Calculated properties

| crystal | space group | system | functional | result | experiment |
|---|---|---|---|---|---|
| As | Pm-3m | - | r2SCAN | ρ 6.239 g/cm^3; average nearest-neighbour interatomic distance 2.712 Å; a 2.712 Å; avg. NN distance at the As site (6 neighbors) 2.712 Å | As (grey metallic (rhombohedral), R-3m): density 5.72 g/cm³ |
| Cd2SSe | R3m | - | PBEsol | ΔE_f -0.58 eV per atom | - |
| rhombohedral MgCd4S4Se | No. 160 | - | PW91 | average volume per atom 26.3 Å^3/atom | - |
| zinc-blende gallium arsenide | - | +4.5% shear deformation between [110] and [001] | HSE06@PBE | calculated band-gap energy 1.01 eV | unstrained GaAs (F-43m): band gap 1.42 eV (298 K, direct) |